Calculated properties

ωB97X predicts that chalcopyrite ZnSnN₂ (at 2.5 gigapascals) has a calculated bandgap energy of 5.99 eV.